threefold-coordinated N adjacent to Nb in 2 nm HfO2 on 1.17 nm SiO2 by VASP (HSE06 single points, Freysoldt) -> log₁₀(ΔVth/mV) -1.02, log10(J_gate in A/cm2) -2.09, base-10 logarithm of the telegraph noise in µV 1.92